formula	system	method	remark	Zr 3d5/2 core ionization energy (relative to the vacuum level of the surface with no adsorbate, calibrated using one experimental peak) [eV]
hydroxylated monoclinic ZrO2(-111), with 4.5 bridging OH per nm²	surface Zr atom (bonded to 6 O, and to Cl of the adsorbate; 1.7 Å below the adsorbate-free surface's top heavy atom; one of 2 alike) beside intact adsorbed SiCl4, coverage 0.75 per nm²	PBEsol ΔSCF on r2SCAN+rVV10 geometries	its lab check passed, but had no case like this; partly dissociated, with a bond stretched by over 18%; its calibration, in a metal, may not carry over; a bond of the surface opens; less sure for a transition metal in a compound	185.95
bare Ge(100) p(2×2) surface with tilted dimers	Zr atom (bonded to 4 N, and to 2 Ge of the surface) of intact adsorbed Zr(NMe2)4, coverage 0.78 per nm²	PBEsol ΔSCF on r2SCAN+rVV10 geometries	its lab check passed, but had no case like this; its calibration, in a metal, may not carry over; less sure, as electrons probably drifted into a level that the hole pulls down; less sure for a transition metal in a compound	185.37
α-cristobalite SiO2(101) with 4.9 F per nm²	Zr atom (in C6H18N3Zr; bonded to 3 N, and to F and O of the surface) of reacted Zr(NMe2)4 (split into C6H18FN3Zr (with F from the slab, on O and Si) and C2H6N (on Si)), coverage 0.61 per nm²	HSE06 ΔSCF on r2SCAN+rVV10 geometries	its lab check passed, but had no case like this; its calibration, in a metal, may not carry over; other products may be lower; less sure for a transition metal in a compound	187.55
bare Si(100) p(2×2) surface with tilted dimers	Zr atom (bonded to 4 N, and to 2 Si of the surface) of intact adsorbed Zr(NEtMe)4, coverage 0.42 per nm²	PBEsol ΔSCF on r2SCAN+rVV10 geometries	its lab check passed, but had no case like this; partly dissociated, with a bond stretched by over 18%; its calibration, in a metal, may not carry over; less sure, as electrons probably drifted into a level that the hole pulls down; less sure for a transition metal in a compound	185.53